Calculated properties

DFT (PBE) gives Fe₂Co₃Ni₂ [I4mm] (+1.2% uniaxial strain along [110]) a DOS within ~0.2 eV of EF of 0.977 states/eV per atom, a spin polarisation of the electronic states near the Fermi level of -60.56 %, a largest local magnetic moment (spin contribution) of 2.536 μB, a strain energy of 0.468 meV per atom and a uniaxial stress (+ tensile, − compressive) of 1.065 GPa. DFT (PBEsol) gives Zr₄MgGeC₂ [P-6m2] a DOS within ~0.2 eV of EF of 0.583 states/eV per atom. DFT-LDA gives nickel monosilicide [P2₁3] (on the lattice of RuSi) a DOS within ~0.2 eV of EF of 0.379 states/eV per atom. DFT (PBEsol) gives B2 IrAl [Pm-3m] (remark: doubtful) a DOS within ~0.2 eV of EF of 0.266 states/eV per atom. DFT-LDA gives HfTaC₂ [R-3m] a DOS within ~0.2 eV of EF of 0.288 states/eV per atom and an average Fermi velocity of 7.198 10⁵ m/s. DFT (PBE) gives MnFeCoNi5 [Pmm2] a DOS within ~0.2 eV of EF of 0.744 states/eV per atom, a spin polarisation of the electronic states near the Fermi level of -20.95 % and a largest local magnetic moment (spin contribution) of 3.017 μB. vdW-DF-C09 gives AgCuIn₄ [I422] (+2% uniaxial strain along [001]) a DOS within ~0.2 eV of EF of 0.396 states/eV per atom and a uniaxial stress (+ tensile, − compressive) of 0.619 GPa. LDA (VWN) gives InZn₃ [Pmm2] a DOS within ~0.2 eV of EF of 0.342 states/eV per atom and an average Fermi velocity of 11.36 10⁵ m/s. optB88-vdW predicts that Hf₃Se₄Te₂ [P3m1] has a DOS within ~0.2 eV of EF of 0.130 states/eV per atom. rVV10 predicts that SnSi₄C₃Ge₂ [P3m1] has a DOS within ~0.2 eV of EF of 0.230 states/eV per atom. WC gives WCu [R-3m] a DOS within ~0.2 eV of EF of 0.620 states/eV per atom and an average Fermi velocity of 5.735 10⁵ m/s. DFT (PBE) gives InBSb₂ [P3m1] (at 3 GPa) a DOS within ~0.2 eV of EF of 0.275 states/eV per atom and an average Fermi velocity of 5.105 10⁵ m/s. r2SCAN meta-GGA predicts that Ta₂Nb₄CN₂ [C2] (+0.5% uniaxial strain along [001]) has a DOS within ~0.2 eV of EF of 0.305 states/eV per atom, a strain energy of 0.394 meV per atom and a uniaxial stress (+ tensile, − compressive) of 1.897 GPa. DFT (PBEsol) predicts that SnBiGaTe₄ [R3m] has a DOS within ~0.2 eV of EF of 0.368 states/eV per atom. PBE+D3(BJ) gives MgZn3S4 [Pm-3m] (at 7.5 GPa) (remark: doubtful) a DOS within ~0.2 eV of EF of 0.072 states/eV per atom. vdW-DF2 gives Ru₂B₃ [P6₃/mmc] a DOS within ~0.2 eV of EF of 0.242 states/eV per atom.